Computed values

## Ba6Zn2Ta3WO18 [I4/mmm], (116) surface
r²SCAN results
IP: 3.3 eV

## (001)-oriented GaZr surface [I4<sub>1</sub>/amd], sites: 1
RPA, on RPBE's structures results
RPA adsorption energy of H: -0.47 eV
RPA adsorption energy of N: -0.86 eV
RPA adsorption energy difference ΔE_H* − ΔE_N*: 0.39 eV

## Fe<sub>8</sub>TaSc<sub>3</sub> [P-4m2]
r²SCAN results
modulus of rigidity (G): 83 GPa
E: 208 GPa

## FeZn<sub>3</sub>O<sub>4</sub> [Pmn2<sub>1</sub>]
r²SCAN+U results
enthalpy of formation: -1.6 eV per atom

## (103)-oriented Magnéli phase Ti<sub>8</sub>O<sub>15</sub> surface
r²SCAN results
adsorption energy of the undissociated CH<sub>4</sub> molecule with the r²SCAN meta-GGA: -0.29 eV

## Ni<sub>5</sub>LiO<sub>6</sub> [C2/m]
r²SCAN results
net magnetization: 0.0 μB per atom

## AuPt<sub>4</sub>Fe<sub>5</sub> [P4/m]
r²SCAN results
enthalpy of formation: -0.3 eV per atom

## (100)-oriented HfThSc<sub>3</sub>CN<sub>4</sub> surface [C2/m]
r²SCAN results
workfunction: 1.7 eV

## YAgCs<sub>2</sub>Br<sub>6</sub> [I4/m]
r²SCAN+rVV10 results
net magnetization: 0.0 μB per atom

## Cs4TlPb2BiF12 [P21/m], (100) surface
HSE06, as a correction to r²SCAN results
ionisation energy (IE) of the most stable crystal face calculated with HSE06: 5.19 eV
HSE06 electron affinity: 1.85 eV

## VLu<sub>2</sub>N<sub>2</sub>S<sub>2</sub> [I4<sub>1</sub>/acd]
r²SCAN results
remark: the magnetic order is undecided
maximum local magnetic moment: 0.80 μ_B
saturation magnetic polarisation J<sub>s</sub>: 0.11 T
absolute spin polarisation at the Fermi level: 99 %
lowest energy among non-FM spin configurations, referenced to FM: 0.0 meV per magnetic atom

## (310)-oriented Cu<sub>2</sub>Mg<sub>3</sub> surface [P4<sub>1</sub>32]
r²SCAN results
remark: on (310), next to Cu
H<sub>2</sub> dissociation barrier starting from the gas-phase molecule at the r2SCAN level: 0.24 eV
r2SCAN activation energy for dissociation of adsorbed H<sub>2</sub>: 0.39 eV
r2SCAN transition-state energy for H<sub>2</sub> dissociation: 0.24 eV

## aluminum diboride (AlB<sub>2</sub>) [P6/mmm]
RPA on RPBE's orbitals, for r²SCAN's lowest face results
E<sub>surf</sub> (RPA): 1.18 J/m2

## Ag2Al2TeS3 [C2]
r²SCAN+rVV10 results
enthalpy of formation: -0.7 eV per atom

## (011)-oriented Os<sub>3</sub>Mn<sub>2</sub>Si surface [Immm]
r²SCAN results
specific surface energy: 3.1 J/m2

## Ag2BiO4 [I41/a]
r²SCAN results
remark: the magnetic order is undecided
maximum local magnetic moment: 0.08 μ_B
saturation magnetic polarisation J<sub>s</sub>: 0.05 T
absolute spin polarisation at the Fermi level: 44 %
lowest energy among non-FM spin configurations, referenced to FM: 1.4 meV per magnetic atom